Crystal & Space group & System & Functional & Result & observed \\
\hline
orthorhombic Ca2Ge & - & - & r²SCAN & density ρ 3.04 g/cm³; energy above the convex hull of competing phases -74 meV per atom; cohesive energy per atom 3.41 eV per atom & - \\
Pd3Se2 & R32 & - & r²SCAN & density ρ 8.38 g/cm³; energy above the convex hull of competing phases 16 meV per atom; cohesive energy per atom 3.78 eV per atom; Fermi-level density of states 0.37 per eV per atom & - \\
ZrAl2Ge & I4/mmm & - & GGA-PBEsol & density ρ 5.31 g/cm³; energy above the convex hull of competing phases 13 meV per atom; Fermi-level density of states 0.42 per eV per atom & - \\
CaHf(BO3)2 & R-3 & - & DFT-LDA & density ρ 5.18 g/cm³; energy above the convex hull of competing phases 40 meV per atom & - \\
SiSe & Pnma & - & vdW-DF3-opt2 & density ρ 4.17 g/cm³; energy above the convex hull of competing phases 140 meV per atom; Fermi-level density of states 0.03 per eV per atom & - \\
Hf4CoGe & P4/mcc & - & r²SCAN & density ρ 12.56 g/cm³; energy above the convex hull of competing phases 69 meV per atom; cohesive energy per atom 6.10 eV per atom; Fermi-level density of states 1.13 per eV per atom & - \\
Zr24Al6C18F & P-62m & non-spin-polarized & r²SCAN & density ρ 5.84 g/cm³; cohesive energy per atom 7.00 eV per atom; Fermi-level density of states 0.202 per eV per atom & - \\
realgar (As4S4) & P21/c & - & r2SCAN+rVV10 & density ρ 3.55 g/cm³; energy above the convex hull of competing phases 24 meV per atom; cohesive energy per atom 3.21 eV per atom & density 3.56 g/cm³ (realgar) \\
Ta2ZnGa5 & P-4m2 & - & r²SCAN & density ρ 10.41 g/cm³; energy above the convex hull of competing phases -5 meV per atom; cohesive energy per atom 4.17 eV per atom; Fermi-level density of states 0.20 per eV per atom & - \\
Hg3Cd8OsTe12 & P1 & - & r2SCAN+rVV10 & density ρ 6.58 g/cm³; energy above the convex hull of competing phases 146 meV per atom; cohesive energy per atom 2.39 eV per atom & - \\
Ca3(BO3)2 & R-3c & - & r²SCAN & density ρ 3.13 g/cm³; energy above the convex hull of competing phases -52 meV per atom; cohesive energy per atom 6.37 eV per atom & density 3.1 g/cm³ \\
Zr3AsTe3 & P21/m & - & GGA-PBEsol & density ρ 6.97 g/cm³; energy above the convex hull of competing phases 30 meV per atom; Fermi-level density of states 0.47 per eV per atom & - \\
La28FePd11 & Cm & - & r²SCAN & density ρ 6.91 g/cm³; energy above the convex hull of competing phases 15 meV per atom; cohesive energy per atom 4.47 eV per atom; Fermi-level density of states 1.00 per eV per atom & - \\
rhombohedral Bi2Te3 & R-3m & - & r2SCAN+rVV10 & density ρ 7.59 g/cm³; energy above the convex hull of competing phases -64 meV per atom; cohesive energy per atom 2.79 eV per atom & density 7.74 g/cm³ (tellurobismuthite), cohesive energy 2.34 eV per atom (heats of formation) \\
Cu8MgBe15Ga8Te32 & P-4 & - & HSEsol & density ρ 5.61 g/cm³; energy above the convex hull of competing phases 20 meV per atom & - \\
SrPd3P16F48 & F-43m & - & r2SCAN+rVV10 & density ρ 2.49 g/cm³ & - \\
Na2Ba2FeTi3Si4O18 & P1 & - & r2SCAN+U & density ρ 4.01 g/cm³; energy above the convex hull of competing phases 18 meV per atom & - \\
RbZn2Sb2 & I4/mmm & - & r²SCAN & density ρ 5.27 g/cm³; cohesive energy per atom 2.10 eV per atom; Fermi-level density of states 0.209 per eV per atom & - \\
Sr2Zn3O5 & Amm2 & - & r²SCAN & density ρ 5.16 g/cm³; energy above the convex hull of competing phases 107 meV per atom; cohesive energy per atom 4.30 eV per atom & - \\
Ta4Nb2C5 & C2/m & - & r²SCAN & density ρ 12.15 g/cm³; energy above the convex hull of competing phases 5 meV per atom; cohesive energy per atom 8.23 eV per atom; Fermi-level density of states 0.33 per eV per atom & - \\
Rh28B12S & P3m1 & no spin & r²SCAN & density ρ 10.53 g/cm³; cohesive energy per atom 5.82 eV per atom; Fermi-level density of states 1.056 per eV per atom & - \\
beta-CoAl & - & - & r²SCAN & density ρ 6.29 g/cm³; energy above the convex hull of competing phases -99 meV per atom; Fermi-level density of states 0.18 per eV per atom & density 6.1 g/cm³ \\
CdIn4As4Se & R3m & - & r2SCAN+rVV10 & density ρ 5.59 g/cm³; energy above the convex hull of competing phases 8 meV per atom; cohesive energy per atom 3.10 eV per atom & - \\
RbCO2N5 & Cc & - & r²SCAN & density ρ 2.43 g/cm³; energy above the convex hull of competing phases 626 meV per atom; cohesive energy per atom 4.36 eV per atom & - \\